Simulation summary

hybrid DFT (HSE06) predicts that SrMg2P2O8(10-11) surface (P-3) (d_slab = 3.9 Å) has a calculated VBM–CBM gap of 5.63 eV.

DFT (r2SCAN) predicts that the Ge_C defect (site 5 of 6) in HfTa2Nb3C6 (P3m1) (1/24 substitution) has a N(E) within ~0.4 eV of EF of 0.299 states/eV per atom.

r2SCAN+rVV10 gives BaYNO(010) surface (Pca2_1) (d_slab = 8.4 Å) a surface energy of 0.50 J/m².

DFT (PBEsol) predicts that PuCl3 (P6_3/m) (remark: doubtful) has a N(E) within ~0.4 eV of EF of 1.760 states/eV per atom and a spin polarization around the Fermi energy of 100 %.